First-principles data

Task: estimate the hybrid DFT (HSE06) result for Al₇LiO₂N₆ in P2/m.
Answer: calculated electronic band gap 5.34 eV

Q: What does hybrid DFT (HSE06) give for WAcN₃ in Amm2?
A: The calculated smallest direct gap is 1.94 eV, the calculated band gap with SOC is 1.05 eV, the mass density is 11.20 g/cc and the energy relative to competing phases is -49 meV atom⁻¹.